Relaxed structures from a DFT study of SiH2I adsorbed on Si-terminated C54-TiSi2(111) precovered with 5.9 I per nm²

They can include metastable forms and reference structures, such as a clean host or a free molecule. Learned potentials proposed many of the starting structures, and made any amorphous part.

A slab (H2I9Si49Ti24), relaxed in rev-vdW-DF2 with the first 30 atoms held:
84
Lattice="11.8869 0 0 -3.2621 11.4608 0 0 0 25" pbc="T T F"
Si 0.07 2.651 6
Si 6.014 2.651 6
Si 2.945 6.471 6
Si 8.889 6.471 6
Si -0.123 10.292 6
Si 5.82 10.292 6
Si 3.042 1.896 6.934
Si 8.986 1.896 6.934
Si -0.026 5.716 6.934
Si 5.917 5.716 6.934
Si 2.849 9.536 6.934
Si 8.792 9.536 6.934
Ti 5.072 0.384 7.256
Ti 11.016 0.384 7.256
Ti 2.004 4.204 7.256
Ti 7.947 4.204 7.256
Ti -1.065 8.024 7.256
Ti 4.879 8.024 7.256
Ti -0.968 3.448 8.19
Ti 4.975 3.448 8.19
Ti 1.907 7.269 8.19
Ti 7.85 7.269 8.19
Ti -1.162 11.089 8.19
Ti 4.782 11.089 8.19
Si 1.062 1.936 8.512
Si 7.005 1.936 8.512
Si 3.937 5.757 8.512
Si 9.88 5.757 8.512
Si 0.868 9.577 8.512
Si 6.812 9.577 8.512
Si 3.97 1.209 9.428
Si 9.918 1.217 9.446
Si 0.914 5.036 9.441
Si 6.85 5.048 9.44
Si 3.784 8.849 9.433
Si -2.179 8.859 9.424
Si 2.926 3.447 9.724
Si 8.834 3.48 9.709
Si -0.192 7.295 9.706
Si 5.798 7.279 9.721
Si 2.689 11.1 9.706
Si 8.68 11.104 9.725
Si 0.021 2.739 10.523
Si 2.866 6.532 10.497
Si 5.715 10.371 10.502
Si 5.911 2.7 10.571
Si 8.81 6.5 10.642
Si -0.215 10.276 10.631
Ti 2.003 1.129 11.101
Ti 7.939 1.185 11.141
Ti -1.05 4.985 11.068
Ti 4.851 4.961 11.098
Ti 1.844 8.779 11.085
Ti 7.702 8.788 11.09
Ti 4.945 0.319 11.97
Ti 10.927 0.406 11.964
Ti 1.962 4.196 11.986
Ti 7.925 4.253 11.977
Ti -1.16 8.025 11.975
Ti 4.791 8.048 11.961
Si 9.904 2.686 12.137
Si -2.298 10.278 12.147
Si 3.942 2.655 12.18
Si 0.838 6.492 12.201
Si 6.747 6.47 12.16
Si 3.713 10.334 12.21
Si 3.198 6.252 12.839
Si 0.397 2.353 12.86
Si 6.054 10.076 12.853
Si 6.262 2.39 13.01
Si 8.752 7.003 13.245
Si -0.279 10.693 13.235
I 9.375 3.983 14.466
I 0.12 7.577 14.573
I 2.839 11.266 14.681
I 7.084 11.367 14.841
I 1.422 3.65 14.861
H 6.187 4.978 14.927
I 4.301 7.466 14.854
Si 5.825 3.539 15.072
H 4.348 3.396 15.272
I 8.192 7.488 15.693
I -0.904 11.196 15.67
I 6.836 2.808 17.221

A slab (H2I9Si49Ti24), relaxed in rev-vdW-DF2 with the first 30 atoms held:
84
Lattice="11.8869 0 0 -3.2621 11.4608 0 0 0 25" pbc="T T F"
Si 0.07 2.651 6
Si 6.014 2.651 6
Si 2.945 6.471 6
Si 8.889 6.471 6
Si -0.123 10.292 6
Si 5.82 10.292 6
Si 3.042 1.896 6.934
Si 8.986 1.896 6.934
Si -0.026 5.716 6.934
Si 5.917 5.716 6.934
Si 2.849 9.536 6.934
Si 8.792 9.536 6.934
Ti 5.072 0.384 7.256
Ti 11.016 0.384 7.256
Ti 2.004 4.204 7.256
Ti 7.947 4.204 7.256
Ti -1.065 8.024 7.256
Ti 4.879 8.024 7.256
Ti -0.968 3.448 8.19
Ti 4.975 3.448 8.19
Ti 1.907 7.269 8.19
Ti 7.85 7.269 8.19
Ti -1.162 11.089 8.19
Ti 4.782 11.089 8.19
Si 1.062 1.936 8.512
Si 7.005 1.936 8.512
Si 3.937 5.757 8.512
Si 9.88 5.757 8.512
Si 0.868 9.577 8.512
Si 6.812 9.577 8.512
Si 3.988 1.222 9.437
Si 9.888 1.211 9.441
Si 0.934 5.042 9.446
Si 6.844 5.051 9.437
Si -2.182 8.837 9.437
Si 3.794 8.873 9.441
Si 2.927 3.466 9.708
Si 8.83 3.48 9.72
Si -0.185 7.274 9.704
Si 5.798 7.29 9.735
Si 2.723 11.112 9.733
Si 8.638 11.097 9.703
Si -0.015 2.697 10.487
Si 2.896 6.557 10.547
Si -0.21 10.364 10.499
Si 5.92 2.683 10.574
Si 8.813 6.481 10.644
Si 5.726 10.328 10.586
Ti 1.992 1.16 11.066
Ti -1.021 4.949 11.069
Ti 4.87 4.965 11.131
Ti 1.791 8.81 11.089
Ti 7.747 8.778 11.107
Ti 7.936 1.154 11.157
Ti 10.951 0.337 11.969
Ti 4.942 0.452 11.969
Ti 1.909 4.195 11.958
Ti 7.892 4.254 11.983
Ti -1.179 7.938 11.996
Ti 4.806 8.137 11.954
Si 3.895 2.712 12.138
Si 9.869 2.668 12.205
Si 0.833 6.478 12.23
Si 6.708 6.502 12.171
Si -2.207 10.286 12.242
Si 3.621 10.368 12.155
Si 0.316 2.421 12.832
Si 0.129 9.997 12.835
Si 3.204 6.17 12.908
Si 6.09 2.775 13.117
Si 5.754 10.586 13.142
Si 8.711 6.928 13.246
H 5.02 8.242 13.979
I 9.251 3.844 14.541
Si 3.629 7.787 14.525
I -0.145 7.278 14.719
H 2.692 8.924 14.685
I -3.106 11.152 14.671
I 1.575 3.578 14.849
I 1.019 11.403 14.803
I 5.625 3.236 15.61
I 7.925 7.366 15.632
I 5.065 11.02 15.587
I 4.016 6.854 16.764

A slab (H2I9Si49Ti24), relaxed in rev-vdW-DF2 with the first 30 atoms held:
84
Lattice="11.8869 0 0 -3.2621 11.4608 0 0 0 25" pbc="T T F"
Si 0.07 2.651 6
Si 6.014 2.651 6
Si 2.945 6.471 6
Si 8.889 6.471 6
Si -0.123 10.292 6
Si 5.82 10.292 6
Si 3.042 1.896 6.934
Si 8.986 1.896 6.934
Si -0.026 5.716 6.934
Si 5.917 5.716 6.934
Si 2.849 9.536 6.934
Si 8.792 9.536 6.934
Ti 5.072 0.384 7.256
Ti 11.016 0.384 7.256
Ti 2.004 4.204 7.256
Ti 7.947 4.204 7.256
Ti -1.065 8.024 7.256
Ti 4.879 8.024 7.256
Ti -0.968 3.448 8.19
Ti 4.975 3.448 8.19
Ti 1.907 7.269 8.19
Ti 7.85 7.269 8.19
Ti -1.162 11.089 8.19
Ti 4.782 11.089 8.19
Si 1.062 1.936 8.512
Si 7.005 1.936 8.512
Si 3.937 5.757 8.512
Si 9.88 5.757 8.512
Si 0.868 9.577 8.512
Si 6.812 9.577 8.512
Si 3.966 1.234 9.436
Si 9.929 1.208 9.44
Si 0.923 5.049 9.439
Si 6.831 5.021 9.435
Si 3.754 8.845 9.441
Si -2.152 8.86 9.439
Si 8.835 3.449 9.698
Si 2.921 3.474 9.75
Si -0.155 7.292 9.726
Si 5.762 7.276 9.714
Si 2.69 11.115 9.715
Si 8.675 11.101 9.715
Si -0.001 2.734 10.523
Si 8.787 6.539 10.491
Si 5.728 10.337 10.487
Si 5.935 2.655 10.646
Si 2.859 6.492 10.61
Si -0.218 10.312 10.588
Ti 1.998 1.146 11.12
Ti 7.995 1.141 11.11
Ti 4.893 4.949 11.107
Ti -1.093 4.993 11.059
Ti 1.804 8.786 11.144
Ti 7.736 8.795 11.079
Ti 4.995 0.415 11.985
Ti 10.934 0.393 11.971
Ti 7.865 4.136 11.957
Ti 1.901 4.308 11.996
Ti 4.8 7.974 11.989
Ti -1.19 8.098 11.973
Si 0.75 6.551 12.134
Si -2.258 10.344 12.139
Si 3.843 2.701 12.176
Si 9.889 2.686 12.242
Si 3.715 10.316 12.189
Si 6.799 6.457 12.264
Si 9.145 6.191 12.819
Si 6.029 10.097 12.833
Si 0.366 2.377 12.866
Si 5.952 2.953 13.215
Si 2.844 6.79 13.184
Si -0.097 10.47 13.154
I 6.299 0.087 14.596
I 8.859 3.449 14.683
I 5.921 7.257 14.697
I 1.095 3.816 14.842
I -1.778 7.503 14.806
I 7.337 11.204 14.845
H 4.161 4.666 15.152
Si 4.896 3.376 15.317
H 3.939 2.258 15.559
I 2.192 7.395 15.6
I -0.636 10.919 15.646
I 6.171 3.649 17.432

A slab (I8Si48Ti24), relaxed in rev-vdW-DF2 with the first 30 atoms held:
80
Lattice="11.8869 0 0 -3.2621 11.4608 0 0 0 25" pbc="T T F"
Si 0.07 2.651 6
Si 6.014 2.651 6
Si 2.945 6.471 6
Si 8.889 6.471 6
Si -0.123 10.292 6
Si 5.82 10.292 6
Si 3.042 1.896 6.934
Si 8.986 1.896 6.934
Si -0.026 5.716 6.934
Si 5.917 5.716 6.934
Si 2.849 9.536 6.934
Si 8.792 9.536 6.934
Ti 5.072 0.384 7.256
Ti 11.016 0.384 7.256
Ti 2.004 4.204 7.256
Ti 7.947 4.204 7.256
Ti -1.065 8.024 7.256
Ti 4.879 8.024 7.256
Ti -0.968 3.448 8.19
Ti 4.975 3.448 8.19
Ti 1.907 7.269 8.19
Ti 7.85 7.269 8.19
Ti -1.162 11.089 8.19
Ti 4.782 11.089 8.19
Si 1.062 1.936 8.512
Si 7.005 1.936 8.512
Si 3.937 5.757 8.512
Si 9.88 5.757 8.512
Si 0.868 9.577 8.512
Si 6.812 9.577 8.512
Si 3.968 1.207 9.441
Si 9.907 1.215 9.445
Si 0.91 5.032 9.441
Si 6.851 5.05 9.432
Si -2.174 8.861 9.427
Si 3.781 8.857 9.436
Si 2.918 3.449 9.725
Si 8.827 3.483 9.724
Si -0.192 7.296 9.709
Si 5.795 7.283 9.722
Si 2.69 11.106 9.71
Si 8.674 11.103 9.726
Si -0.023 2.703 10.497
Si 5.887 2.679 10.505
Si 2.862 6.538 10.494
Si 5.719 10.369 10.507
Si 8.815 6.491 10.639
Si -0.215 10.29 10.635
Ti 1.981 1.133 11.113
Ti 7.937 1.18 11.105
Ti -1.037 4.974 11.093
Ti 4.854 4.959 11.094
Ti 1.846 8.8 11.102
Ti 7.716 8.785 11.096
Ti 4.941 0.339 11.973
Ti 10.925 0.423 11.961
Ti 1.94 4.228 11.968
Ti 7.895 4.258 12.01
Ti -1.165 8.024 11.976
Ti 4.792 8.055 11.966
Si 6.747 6.489 12.144
Si 3.855 2.662 12.2
Si 9.848 2.705 12.225
Si 0.837 6.512 12.206
Si -2.289 10.291 12.155
Si 3.717 10.353 12.238
Si 0.319 2.465 12.847
Si 6.147 2.59 12.849
Si 3.192 6.264 12.836
Si 6.067 10.077 12.855
Si 8.774 6.926 13.242
Si -0.25 10.661 13.243
I 9.092 3.806 14.623
I 0.139 7.573 14.578
I 2.933 11.422 14.686
I 7.177 11.319 14.831
I 1.488 3.653 14.872
I 4.418 7.346 14.851
I 8.24 7.458 15.69
I -0.845 11.164 15.684
